DFT results

Within HSE, HgZnSeTe (C2) (P1 order with 50% unlike pairs) is found to have a mass density of 6.761 g/cm^3, a mean distance to the closest neighbouring atom of 2.591 angstrom, an a-axis length of 8.689 angstrom, a b of 12.28 angstrom, a cell parameter along the c axis of 8.702 angstrom and a β angle of the conventional unit cell of 90.08 deg.
Within HISS, Au9CuAg2 (Cmmm) is found to have a DOS within ~0.4 eV of EF of 0.216 states/eV per atom.
NiGeS₂ (P4/nmm) was studied in rev-vdW-DF2, where its DOS within ~0.2 eV of EF equals 0.273 states/eV per atom.
Within TASK, eriochalcite (H₄CuO₂Cl₂) is found to have a magnetic moment per atom of 0.1 μB/atom.
Ca₄H₆BrCl (C2/m) was studied in MS0 (remark: doubtful), where its electron effective mass m* equals 0.71 m₀.
Within HSEsol, MnP-type MoAs is found to have an atomic volume of 16 A^3/atom.
ZrPt₂S₂Se₄ (P3m1) was studied in HSEsol, where its calculated band gap equals 0.5 eV.
Sc₂CrCu₉ (P4/mmm) (with the lattice vectors of Sc₂CrNi₉) was studied in AM05, where its magnetic moment per atom equals 0.3 μB/atom.
Cr₄Mo (R-3m) was studied in HSE, where its atomic volume equals 12 A^3/atom.
Within HSE, RuNi2Pt2Pd (P4/mmm) (-1% biaxial strain in the (001) plane) is found to have a magnetic moment per atom of 0.5 μB/atom.
RuPt₄Zn (P4/mmm) was studied in GGA-PBEsol, where its DOS within ~0.2 eV of EF equals 0.829 states/eV per atom, its GH equals 106.2 GPa, its polycrystalline Young's modulus (Hill) equals 281.1 GPa, its elastic modulus C11 equals 442.1 GPa, its elastic modulus C12 equals 156.1 GPa and its elastic modulus C13 equals 209.8 GPa.
bromoform (CHBr₃) (P6₃) (pressure: 2 GPa) was studied in mBEEF, where its electron effective mass m* equals 2.66 m₀.
Within LDA, Zn3N2 (P63/mmc) is found to have a GH of 65.87 GPa, a polycrystalline Young's modulus (Hill) of 174.9 GPa, an elastic modulus C11 of 266.4 GPa, an elastic modulus C12 of 157.8 GPa, an elastic modulus C13 of 99.20 GPa and an elastic modulus C33 of 279.0 GPa.
Within OFR2, Mn₂OsSi (F-43m) (with the lattice vectors of Mn₂FeSi) is found to have a magnetic moment per atom of 0.5 μB/atom.
Zn₃InGaSe₆ (R3) was studied in B3PW91, where its calculated min. direct gap equals 2.358 eV.
Within PBEsol+D3(BJ), CsIO₃ (R3m) is found to have a directionally averaged hole effective mass (harmonic mean) of 0.754 m₀.
Within GGA-PBEsol, MnFe₃PtNi (Pm) is found to have an atomic volume of 12 A^3/atom.
NbOs₃ (Pm-3m) was studied in r²SCAN, where its mass density equals 18.49 g/cm^3, its mean distance to the closest neighbouring atom equals 2.762 angstrom, its a-axis length equals 3.906 angstrom and its Os-site bond length averaged over the 12 nearest neighbours equals 2.762 angstrom.
BaLa₂Pt (R-3m) was studied in TM, where its DOS within ~0.2 eV of EF equals 1.368 states/eV per atom and its mean Fermi speed equals 2.132 10⁵ m/s.
Pu₄BiAs₃ (Pm-3m) was studied in GGA-PBEsol, where its compression modulus equals 75 GPa.
AuNiP (P4/nmm) was studied in LDA, where its heat of formation equals -0.1 eV/atom.
Within HSE, Mg₆GeO₈ (Fm-3m) (biaxial ε∥ = -0.8%, (001) plane) is found to have a mass density of 3.953 g/cm^3, a mean distance to the closest neighbouring atom of 1.995 angstrom, a shortest Mg–neighbor distance in the first coordination shell of 2.078 angstrom, a largest Mg–ligand distance in the first coordination shell of 2.114 angstrom and a perpendicular strain ε⊥ along the (001) normal of 0.555 %.
CuAsSe₄ (I4₁md) was studied in HSE, where its DOS within ~0.4 eV of EF equals 0.469 states/eV per atom.
Within LDA, GaAlAs2 (P-4m2) (+3.6% shear strain between [100] and [001]) is found to have a directionally averaged hole effective mass (harmonic mean) of 0.159 m₀, an energy relative to the unstrained structure of 5.089 meV atom⁻¹ and a shearing stress of 2.034 GPa.
Within LDA, Sn₂As₂Te₅ (P-3m1) (remark: doubtful: it includes the strain energy of another functional's geometry) is found to have a heat of formation of -0.1 eV/atom.
Sr₂Pd₂Ag (P4/mbm) was studied in PET-OMAD-S (machine-learned potential), where its min. optical phonon freq. at Γ (imag. as negative) equals 44.98 1/cm.
MgZn₅S₃Te₃ (P3m1) was studied in GGA-PBEsol, where its heat of formation equals -0.6 eV/atom.
Within GGA-PBEsol, TaPtSi (Cmcm) is found to have a min. optical phonon freq. at Γ (imag. as negative) of 70.97 1/cm.
MgCo4Ga3 (R-3m) was studied in PET-OMat-S (machine-learned potential), where its elastic modulus C44 equals 70.23 GPa, its VRH Poisson's ratio equals 0.275, its aggregate compressional wave velocity VP equals 5.762 km/s, its S-wave velocity of the polycrystalline material equals 3.212 km/s and its Debye temperature (elastic) equals 462.0 K.
Sc₃CP (Cmcm) was studied in HSE (remark: without LO-TO splitting), where its top zone-centre optical mode equals 511 1/cm.
Within PET-OMat-S (machine-learned potential), Be₂SnSiPAs₃ (P1) (remark: without LO-TO splitting) is found to have a top zone-centre optical mode of 564 1/cm.
Within r²SCAN, Sc₂FeVO₆ (R3) (biaxial ε∥ = -0.8%, (0001) plane) is found to have an a-axis length of 5.154 angstrom.